Computed values

BaSnSeS in #186; r2SCAN+rVV10; gap slope with pressure -117 meV/GPa; theoretical gap slope with log volume 4.04 eV; theoretical least direct gap slope with log volume 2.15 eV; hydrostatic bulk modulus 34.4 GPa
NiCoMnF6 in P42nm; r2SCAN+U; gap slope with pressure -35.3 meV/GPa; theoretical gap slope with log volume 3.91 eV; theoretical least direct gap slope with log volume 3.89 eV; log moment slope with log volume 0.06; hydrostatic bulk modulus 111 GPa
Te$_{2}$SO$_{7}$ in #31; r2SCAN+rVV10; gap slope with pressure 40.7 meV/GPa; theoretical gap slope with log volume -1.49 eV; theoretical least direct gap slope with log volume -2.26 eV; hydrostatic bulk modulus 36.6 GPa
BaSeF$_{6}$ in #166; DFT (r2SCAN); gap slope with pressure -6.5 meV/GPa; theoretical gap slope with log volume 0.29 eV; theoretical least direct gap slope with log volume 0.16 eV; hydrostatic bulk modulus 44.6 GPa
Ba$_{2}$V$_{3}$O$_{9}$ (barium vanadium oxide) in #4; r2SCAN+U; gap slope with pressure 15.3 meV/GPa; theoretical gap slope with log volume -0.75 eV; theoretical least direct gap slope with log volume -0.91 eV; log moment slope with log volume -0.07; hydrostatic bulk modulus 48.9 GPa
Ba2Cd2Sb3 in C2/m; r2SCAN+rVV10; gap slope with pressure 22.6 meV/GPa; theoretical gap slope with log volume -0.88 eV; theoretical least direct gap slope with log volume -0.62 eV; hydrostatic bulk modulus 38.8 GPa
Li$_{2}$NbO$_{3}$ (lithium niobium oxide) in #12; DFT (r2SCAN); gap slope with pressure -23.1 meV/GPa; theoretical gap slope with log volume 2.59 eV; hydrostatic bulk modulus 112 GPa
BaSrAg2Te2F2 in P4mm; DFT (r2SCAN); gap slope with pressure 64.7 meV/GPa; theoretical gap slope with log volume -3.08 eV; theoretical least direct gap slope with log volume -3.08 eV; hydrostatic bulk modulus 47.6 GPa
MnMoS$_{4}$ (manganese tetrathiomolybdate) in #35; r2SCAN+rVV10; gap slope with pressure -14.0 meV/GPa; theoretical gap slope with log volume 0.48 eV; theoretical least direct gap slope with log volume -0.53 eV; log moment slope with log volume 0.87; hydrostatic bulk modulus 34.6 GPa
MnCrTi(PO4)3 in R3c; r2SCAN+U; gap slope with pressure -3.2 meV/GPa; theoretical gap slope with log volume 0.47 eV; theoretical least direct gap slope with log volume 0.23 eV; log moment slope with log volume 0.10; hydrostatic bulk modulus 146 GPa
Sr$_{5}$Au$_{2}$O$_{8}$ (strontium gold oxide) in #139; DFT (r2SCAN); gap slope with pressure 6.9 meV/GPa; theoretical gap slope with log volume -0.70 eV; theoretical least direct gap slope with log volume -0.70 eV; hydrostatic bulk modulus 101 GPa
Ba$_{4}$Ta$_{2}$WO$_{12}$ (barium tantalum tungsten oxide) in #160; DFT (r2SCAN); gap slope with pressure 6.8 meV/GPa; theoretical gap slope with log volume -0.81 eV; theoretical least direct gap slope with log volume -0.81 eV; hydrostatic bulk modulus 119 GPa
C14H16N2O8Zn in P-1; r2SCAN+rVV10; gap slope with pressure -14.8 meV/GPa; theoretical gap slope with log volume 0.26 eV; theoretical least direct gap slope with log volume 0.16 eV; hydrostatic bulk modulus 17.8 GPa
ZnBeSe$_{2}$ (zinc beryllium selenide) in #31; DFT (r2SCAN); gap slope with pressure 64.6 meV/GPa; theoretical gap slope with log volume -4.59 eV; theoretical least direct gap slope with log volume -4.59 eV; hydrostatic bulk modulus 71.1 GPa
Ba$_{2}$Sr(BO$_{3}$)$_{2}$ in #12; DFT (r2SCAN); gap slope with pressure 36.3 meV/GPa; theoretical gap slope with log volume -2.78 eV; theoretical least direct gap slope with log volume -2.78 eV; hydrostatic bulk modulus 76.5 GPa
CaMn$_{2}$PN in #63; DFT (r2SCAN); gap slope with pressure -47.4 meV/GPa; theoretical gap slope with log volume 3.34 eV; theoretical least direct gap slope with log volume 2.95 eV; log moment slope with log volume 1.21; hydrostatic bulk modulus 70.6 GPa
ZnGaVO$_{4}$ (zinc gallium vanadium oxide) in #12; r2SCAN+U; gap slope with pressure 1.3 meV/GPa; theoretical gap slope with log volume -0.25 eV; log moment slope with log volume 0.16; hydrostatic bulk modulus 191 GPa
Hg$_{3}$(BO$_{3}$)$_{2}$ (mercury(II) orthoborate) in #167; r2SCAN+rVV10; gap slope with pressure -56.3 meV/GPa; theoretical gap slope with log volume 2.06 eV; theoretical least direct gap slope with log volume 1.21 eV; hydrostatic bulk modulus 36.6 GPa
MgZn$_{2}$O$_{3}$ (magnesium zinc oxide) in #9; DFT (r2SCAN); gap slope with pressure 17.8 meV/GPa; theoretical gap slope with log volume -2.51 eV; theoretical least direct gap slope with log volume -2.51 eV; hydrostatic bulk modulus 141 GPa
Sn$_{3}$BrF$_{5}$ in #14; DFT (r2SCAN); gap slope with pressure -109 meV/GPa; theoretical gap slope with log volume 1.94 eV; theoretical least direct gap slope with log volume 2.41 eV; hydrostatic bulk modulus 17.7 GPa
AuSO$_{4}$ (gold(II) sulfate) in #2; r2SCAN+rVV10; gap slope with pressure -136 meV/GPa; theoretical gap slope with log volume 2.97 eV; theoretical least direct gap slope with log volume 2.93 eV; hydrostatic bulk modulus 21.8 GPa
Na$_{3}$In$_{3}$SnS$_{8}$ (sodium indium tin sulfide) in #166; DFT (r2SCAN); gap slope with pressure -21.6 meV/GPa; theoretical gap slope with log volume 0.93 eV; theoretical least direct gap slope with log volume 0.71 eV; hydrostatic bulk modulus 42.9 GPa
K$_{2}$ZrF$_{6}$ (potassium hexafluorozirconate) in #15; DFT (r2SCAN); gap slope with pressure 11.3 meV/GPa; theoretical gap slope with log volume -0.52 eV; theoretical least direct gap slope with log volume -0.55 eV; hydrostatic bulk modulus 46.3 GPa
NaFeAlH6 in P312; DFT (r2SCAN); gap slope with pressure -5.0 meV/GPa; theoretical gap slope with log volume 0.22 eV; theoretical least direct gap slope with log volume 0.18 eV; hydrostatic bulk modulus 44.4 GPa